Formula & Symmetry & System & Theory & AMSET electron mobility along the second-best axis at 900 K [cm² V⁻¹ s⁻¹] & Relative contribution of polar optical phonons to electron scattering in the pure crystal at 900 K [%] & Polar optical phonon scattering rate of electrons in the pure crystal at 900 K [per ps] & μ$_{e}$ (n = 10¹⁹ cm⁻³, 900 K, AMSET) [cm² V⁻¹ s⁻¹] & n-type electrical conductivity from AMSET at a carrier density of 10¹⁹ cm⁻³ and T = 900 K [S/cm] & Maximum n-type power factor along the best axis at 900 K (AMSET) [μW/(cm K²)] \\
\hline
TlScSe$_{2}$ & R-3m, rhombohedral & temperature: 900, carriers: electrons, doping: 19 & DFT-r2SCAN & 2 & 94 & 597.0 & 2 & 3 & 17.0 \\